DFT results

Q³ α-cristobalite SiO2(101) surface (4.9 SiOH nm⁻²), band of the Si-O stretch of OH bonded to Si (mixed with the bend of OH bonded to Si; motion of the slab's own bonds; one mode per cell) at the reacting site before the step Hf-O-H* + Zr(NMe2)4 → Hf-O-Zr(NMe2)3* + HNMe2 (earlier: HfCl4 binds at O-H and loses Cl as HCl, then H2O replaces the grafted group's Cl with OH, releasing HCl (three times)), supercell cross-section 1.6 nm²; rev-vdW-DF2 (remark: not checked against measurements); integrated IR absorption intensity per cell, polarised along the surface normal: 55 km/mol